Computed values

At the PBEsol level, Rb4RuO4 [C2/m] (shear strain of +1.12% between the [100] and [010] directions) shows a lowest optical phonon at the zone centre (negative if imaginary) of 73.38 cm⁻¹.
According to LDA, Na2RuO2Cl4 [I4/mmm] has a lowest optical phonon at the zone centre (negative if imaginary) of -42.99 cm⁻¹.
According to r²SCAN+D3(BJ), Sb2OSeS [P1] has a lowest optical phonon at the zone centre (negative if imaginary) of 39.64 cm⁻¹.
According to optB88-vdW, LiS8 [P-1] (at 6 GPa) has a lowest optical phonon at the zone centre (negative if imaginary) of 82.10 cm⁻¹.